Simulation summary

When Ti substituting for Zr (site 4 of 4) in zirconium telluride Zr5Te6 (#164) (1 in every 15 substituted) is calculated with r²SCAN+D3(BJ)-ATM, the substitutional energy is 0.61 eV. When As substituting for Sn in Ti2SnN (P63/mmc) (1 in 8) is calculated with PET-OMAD-S (machine-learned potential), the substitutional energy is -0.20 eV. When Sc substituting for Ru in L12 NbRu3 (1 in every 24 substituted) is calculated with DFT-HSE06 (remark: doubtful: it includes the strain energy of another functional's geometry), the substitutional energy is 0.14 eV. When Al substituting for Sb in tetradymite-type Sb2SeTe2 (#166) (1 in every 14 substituted) is calculated with r²SCAN+SOC (remark: doubtful: it includes the strain energy of another functional's geometry), the substitutional energy is -1.06 eV. We ran DFT-PBEsol on Sn substituting for In in ordered Sc0.75In0.25N (#139) (1 in every 4 substituted) (remark: doubtful) and found that its substitutional energy is 0.32 eV. When Cu substituting for Zn (site 2 of 2) in cadmium zinc telluride Cd2ZnTe3 (#1) (1 in every 4 substituted) is calculated with r²SCAN+D3(BJ), the substitutional energy is 1.39 eV. We ran SevenNet-l3i5 (machine-learned potential) on N substituting for O (3-fold site) in europium tantalum oxide EuTaO4 (#15) (1 in every 16 substituted) and found that its substitutional energy is 4.66 eV. We ran PET-OMat-S (machine-learned potential) on Hf substituting for Ta (site 2 of 3) in Ta2NbW3 intermetallic (#12) (1 in every 12 substituted) and found that its substitutional energy is 0.60 eV. We ran r²SCAN+rVV10 on In substituting for Pb in BaPb2C2O6F2 (#166) (1 in every 8 substituted) (remark: doubtful: it includes the strain energy of another functional's geometry) and found that its substitutional energy is 1.03 eV. When F substituting for O in Ti6NO (#148) (1 in every 4 substituted) is calculated with DFT (LDA) (remark: doubtful: it includes the strain energy of another functional's geometry), the substitutional energy is 2.42 eV. When Cd substituting for Fe in D019 Fe3Sn (#194) (1 in every 18 substituted) is calculated with optB88-vdW (remark: doubtful: it includes the strain energy of another functional's geometry), the substitutional energy is 1.34 eV. When Se substituting for Te in Sn3Te2S2 (#2) (1 in every 10 substituted) is calculated with r²SCAN+D3(BJ) (remark: doubtful: it includes the strain energy of another functional's geometry), the substitutional energy is -0.22 eV. We ran DFT-HSE06 on Mn substituting for Nb in niobium telluride Nb3Te4 (#176) (1 in every 18 substituted) (remark: doubtful: it includes the strain energy of another functional's geometry) and found that its substitutional energy is 0.71 eV. We ran AM05 on Se substituting for Br in Rb2PtBr2I4 (#139) (1 in every 8 substituted) (remark: doubtful: it includes the strain energy of another functional's geometry) and found that its substitutional energy is 1.67 eV. We ran DFT-HSE06 on Si substituting for Ge in La4Ge2As (#122) (1 in every 8 substituted) and found that its substitutional energy is 0.42 eV. When Hf substituting for Ta in ordered Ta0.5Nb0.5W (#123) (1 in every 8 substituted) is calculated with DFT-r2SCAN, the substitutional energy is 0.75 eV. We ran DFT-HSE06 on Ag substituting for Ir in CuAu-type NbIr (1 in every 16 substituted) and found that its substitutional energy is 1.71 eV. When Al substituting for Zn (site 4 of 4) in MgZn2O3 (Pm) (1 in 16) is calculated with PET-OMat-S (machine-learned potential), the substitutional energy is -3.18 eV. We ran BEEF-vdW on Rh substituting for Ti in Ti3Sn intermetallic (#221) (1 in every 24 substituted) (remark: doubtful: it includes the strain energy of another functional's geometry) and found that its substitutional energy is -0.40 eV. We ran DFT-HSE06 on Ag substituting for Cu in zirconium copper germanide ZrCuGe (#129) (1 in every 8 substituted) and found that its substitutional energy is 0.69 eV. We ran DFT-PBEsol on In substituting for Al (4-fold site) in calcium aluminum oxide Ca2Al2O5 (#69) (1 in every 8 substituted) and found that its substitutional energy is 4.37 eV. We ran DFT-HSE06 on Mn substituting for Co in cobalt hafnium silicide Co2HfSi2 (#139) (1 in every 10 substituted) and found that its substitutional energy is 1.85 eV. When Cu substituting for Sn (site 2 of 5) in tin zinc oxide Sn7ZnO8 (#38) (1 in every 14 substituted) is calculated with MACE-MPA-0+D3(BJ) (machine-learned potential), the substitutional energy is 1.97 eV. We ran DFT-r2SCAN on Al substituting for Si in hafnium iridium silicide Hf2IrSi2 (#12) (1 in every 12 substituted) and found that its substitutional energy is 0.59 eV.